Calculated properties

At the r2SCAN level, Li2NbPN4 (Pc) shows a ΔE_f of -0.99 eV per atom.